Computed values

[LDA] ordered Si0.5Sn0.25Ge0.25 (No. 115) (remark: doubtful: it includes the strain energy of another functional's geometry): SiSn–SiGe mixing energy (F-43m endmembers as reference) = 34.71 meV atom⁻¹